PBE+D3 predicts that the (100) facet of MgZnO2 [Pmn21] (film thickness 9.9 Å) has an electron affinity of 3.85 eV. LDA predicts that TiMoS2Se2 [P3m1] has a density of states within about 0.4 eV of the Fermi level of 0.309 states/eV per atom.